compound, space group, case, functional, remark, highest optical phonon frequency at Γ [cm⁻¹]
Li2Te, "P63/mmc, #194", -, r2SCAN, without LO-TO splitting, 486
CoNi3, "R-3m, #166", -, PBEsol, without LO-TO splitting, 310
Ag2HgGeSe3Te, "Cm, #8", at 2 GPa, PBEsol, without LO-TO splitting, 276
Y2CuGa, "Fm-3m, #225", -, r2SCAN, without LO-TO splitting, 165
MgHg2S3, "Cc, #9", +1.2% uniaxial strain along [010], PBEsol, without LO-TO splitting, 341
ZnGaAlS4, "I-4, #82", -, r2SCAN, without LO-TO splitting, 447
BaCuSn3, "I4mm, #107", -1% biaxial strain in the (100) plane, r2SCAN, without LO-TO splitting, 172
CuAl, Pnma, on the lattice of AuAl, HSE06, without LO-TO splitting, 270
ScNi2Si, P63/mmc, -, PBEsol, without LO-TO splitting, 377
Mg4N2Se, Cmcm, -, PBEsol, without LO-TO splitting, 609
LaCoZn, "P-6m2, #187", on the lattice of LaIrZn, PBEsol, without LO-TO splitting, 180
Hf3Zn, "Pm-3m, #221", -, r2SCAN, without LO-TO splitting, 154